Calculated properties

## Au(001)/ZnAl₂O₄(001) (spinel type)
r2SCAN+rVV10 results
vertical distance across the interface: 2.60 Å

## Sn(100)/Ti-terminated PbTiO₃(100) (tetragonal perovskite type)
r2SCAN+rVV10 results
vertical distance across the interface: 2.57 Å

## Pt(001)/SnO(001) (litharge type)
r2SCAN+rVV10 results
vertical distance across the interface: 2.03 Å

## CoAl(110)/HfO₂(210) (polar orthorhombic hafnia structure)
r2SCAN+rVV10 results
vertical distance across the interface: 1.66 Å